First-principles data

1. zirconium oxide, interstitial Ru diffusion, monoclinic, 1+ charge state, unpaired electrons: 1: RPA+ on HSE06's orbitals (remark: this method missed its lab check) migration barrier in the (1 0 0) plane 3.11 eV
2. silicon carbide, interstitial Mg diffusion, 3C, 2+ charge state: RPA+ on HSE06's orbitals (remark: this method missed its lab check) migration energy for three-dimensional diffusion 2.64 eV
3. magnesium fluoride (space group I4_1/amd), interstitial Mg diffusion, ion charge: 2, path: the easiest: r2SCAN on a learned potential's paths migration energy 0.60 eV
4. Al2O3, Zr migration by the interstitial mechanism, corundum, charge +2: RPA+ on r2SCAN's orbitals (remark: this method missed its lab check) migration energy along the [0 0 1] direction 2.92 eV
5. boron arsenide, interstitial N diffusion, zinc-blende, 1+ charge state: RPA+ on r2SCAN's orbitals (remark: r2SCAN's gap at that k-point is only 0.40 eV in one structure, and the RPA is unsure at small gaps; this method missed its lab check) migration energy for three-dimensional diffusion 1.60 eV
6. silicon nitride, interstitial Na diffusion, β-phase, 1+ charge state: HSE (remark: this method missed its lab check) migration energy along the [0 0 1] direction 0.01 eV
7. stannite-type Cu2CdSiTe4, interstitial Cu diffusion, ion charge: 1, path: the easiest: r2SCAN+rVV10 on a learned potential's paths migration energy 0.09 eV
8. lithium tantalate, interstitial N diffusion, rhombohedral, 3+ charge state: RPA+ on r2SCAN's orbitals (remark: this method missed its lab check) migration barrier in the (0 0 1) plane 0.90 eV
9. boron nitride (space group F-43m), diffusion of the P_N-V_N complex, zinc-blende, 1+ charge state: HSE migration barrier in all three dimensions 7.24 eV, energy of the highest saddle point for an impurity jump 4.96 eV
10. MoS2 (space group P63/mmc), Cu migration by the interstitial mechanism, bulk 2H, charge +1: r²SCAN migration barrier in the (0 0 1) plane 0.46 eV
11. La2MoO6 (space group P2_1/c), La diffusion via vacancies, ion charge: 3, path: the easiest: HSE06 on a learned potential's paths migration energy 1.33 eV
12. indium(III) phosphide, interstitial Cr diffusion, zinc-blende, 1+ charge state, unpaired electrons: 5: r²SCAN migration energy for three-dimensional diffusion 0.78 eV
13. hafnium dioxide, interstitial Na diffusion, monoclinic, 1+ charge state: r²SCAN (remark: this method missed its lab check) migration barrier in the (-1 0 2) plane 2.66 eV
14. calcium fluoride, interstitial Ni diffusion, fluorite-type, neutral charge state: r²SCAN (remark: this method missed its lab check) migration energy for three-dimensional diffusion 0.64 eV
15. C, Al migration by the interstitial mechanism, diamond-cubic, charge +1: RPA+ on HSE06's orbitals migration energy for three-dimensional diffusion 0.52 eV
16. Hf7ZrO16 (space group I-4m2), O migration by the vacancy mechanism, charge: -2, path: the easiest: r2SCAN on a learned potential's paths migration energy 0.35 eV